Computed values

HSE06 ΔSCF on r2SCAN+rVV10 geometries predicts that a surface Ga atom (bonded to 5 O; 4.4 Å below the adsorbate-free surface's top heavy atom) beside intact adsorbed AlMe2Cl on amorphous InGaZnO4 surface with OH at an areal density of 6.9 nm⁻² (adsorbed at a surface density of 0.86 × 10¹⁴ per cm²) (remark: its lab check passed, but had no case like this; one small patch, and a learned potential made the glass; the surface is metastable, as it has a lower form; its calibration, in a metal, may not carry over; a bond of the surface opens) has a BE(Ga 2p3/2) relative to E_vac of the surface prior to adsorption (single-line experimental calibration) of 1122.18 eV.